First-principles data

* Hf2Ge (space group I4/mcm), Pd substituting for Ge, 25% Pd: GGA-PBEsol density of states N(E) averaged over approximately EF ± 0.4 eV 0.699 states/eV per atom
* AgZnVO₄ (space group I4̄), (100) surface plane, 12.6 Å film: HSE06 hybrid DFT average nearest-neighbor distance ⟨dNN⟩ 1.812 Å, distance between the top and bottom atomic planes of the slab 12.55 Å, shortest interatomic distance 1.629 Å
* Rb₄K₂AsBi (space group P3m1): MACE-MPA-0 (machine-learned potential) bulk elastic modulus 10 GPa
* Sc3AuAl2 (space group P4/mmm): PET-OMat-S (machine-learned potential) (remark: without LO-TO splitting) highest optical phonon frequency at Γ 270 cm^-1
* Ta₃RhCo₈ (space group P2/m), tantalum-site niobium (NbTa) (next to 10 Co and 2 Rh), 1 in 6: rev-vdW-DF2 density of states N(E) averaged over approximately EF ± 0.4 eV 1.033 states/eV per atom
* Ba3NiRu2Ir3Sb6 (space group F222): GGA-PBEsol formation energy -0.44 eV/atom
* CaSi₂ (space group I4₁/amd), calcium-site hafnium (HfCa), 1 in 10: PET-MAD-S 1.6 (machine-learned potential) energy of substitution 1.39 eV
* LaAuSn (space group F4̄3m), (110) surface plane, 7.3 Å film: r2SCAN+D3(BJ) surface formation energy 1.28 J/m2
* SnHg3S4 (space group I-42m), Cu substituting for Sn, 1 in 4: HSE06 hybrid DFT (remark: doubtful: it includes the strain energy of another functional's geometry) energy of substitution -0.63 eV
* BaCuSi₂O₆ (space group I4/mmm), neutral silicon vacancy (VSi), 40-atom cell: PBEsol+DMFT largest screened d-shell local moment in the paramagnetic phase 0.002 μB, largest instantaneous d-shell moment m_inst 0.159 μB
* Mg₅AuZn₂ (space group I4/mcm), gold-site mercury (HgAu), 25% Hg: HSE06 hybrid DFT density of states N(E) averaged over approximately EF ± 0.4 eV 0.288 states/eV per atom
* GeSiC (space group P-3m1): MN12-L density of states N(E) averaged over approximately EF ± 0.4 eV 0.085 states/eV per atom
* La₂Pt₄Ga₃Al (space group P4̄m2), lanthanum-site calcium (CaLa), 1 in 8: GGA-PBEsol energy of substitution 0.49 eV
* Hf2Ti2Se7Te (space group Pm), sheet, 2 layers: r2SCAN meta-GGA density of states N(E) averaged over approximately EF ± 0.2 eV 0.188 states/eV per atom
* Ba2Pt6GaAs (space group R-3m), neutral Ba interstitial, 30-atom cell, from the pure elements: GGA-PBEsol ΔEf 1.25 eV
* Mn₂IrN (space group P6̄m2), manganese-site cobalt (CoMn), 1 in 18: r2SCAN meta-GGA energy of substitution 0.68 eV